Calculations on a Bi dopant on a Se site (Bi_Se) in NaCl-type CdSe (1/16 substitution) with r2SCAN+D3(BJ)-ATM+SOC (remark: doubtful: it includes the strain energy of another functional's geometry) yield a substitution energy of 2.51 eV. Calculations on monoclinic SnGe7Si4 (Pm, no. 6) with GFN1-xTB (tight binding) yield an incompressibility of 73 GPa. Calculations on the (110) tetragonal ordered Zr0.8Ti0.2N surface (I4/m, no. 87) (thickness t = 20.1 Å) with MACE-MPA-0 (machine-learned potential) yield an E_surf of 2.07 J m-2. With HSE06, we obtain for Mg2Sc2MnS6 (C2/m) a formation energy from the elements of -1.77 eV atom⁻¹. Calculations on the (111) cubic Fe2Rh6B surface (Fm-3m, no. 225) (thickness t = 17.9 Å) with HSE06 (remark: doubtful) yield a vacuum work function of 4.59 eV. Calculations on a (110) film of SrLaAgIn (about 8 Å thick, with Al for the outermost In) with r²SCAN yield a density of states within about 0.2 eV of the Fermi energy of 0.761 states/eV per atom. With HSE06, we obtain for cubic Ta6SnAu (Pm-3, no. 200) an atomic volume of 18.1 Å³ per atom. Calculations on a neutral Ca vacancy (next to 1 Ga and 7 Zn) in Ca6Zn5Ga (Cmmm) (36-atom cell) with HSE06 yield a density of states within about 0.4 eV of the Fermi energy of 0.489 states/eV per atom. With PBEsol, we obtain for the (001) surface of BaTiO3 (C2/c) (5.9 Å film) an ionization potential of 5.56 eV. Calculations on a neutral Se vacancy (V_Se) (next to 3 Al) in a sheet of InAlSe3 (45-atom simulation cell) with MS1 (remark: doubtful) yield an ionization potential of 6.40 eV. With HSE06, we obtain for the (100) surface of CdHg2SeTe2 (Cmc21) (20.2 Å film) (remark: doubtful: it includes the strain energy of another functional's geometry) an E_surf of 0.11 J m-2. Calculations on a neutral O interstitial defect (O_i) in monoclinic TaSn3SSe7 (Pm, no. 6) (24-atom simulation cell) with HSE03 yield a density of states within about 0.4 eV of the Fermi energy of 0.122 states/eV per atom. Calculations on rhombohedral LiIrF6 (R-3, no. 148) with PBEsol yield a computed bandgap of 0.00 eV. Calculations on the (110) chalcopyrite In0.5Ga0.5Sb surface (thickness t = 6.7 Å) with WC (remark: doubtful: it includes the strain energy of another functional's geometry) yield an E_surf of 0.54 J m-2. With PBEsol, we obtain for monoclinic ordered Ta1.5Nb1.5S4 (Pm, no. 6) a formation energy from the elements of -1.20 eV atom⁻¹. With mBEEF, we obtain for a (100) surface slab of SrPtAuSn2 (about 9 Å thick, orientation given in the ordered crystal's axes, with germanium in place of the outermost tin) a vacuum work function of 4.14 eV.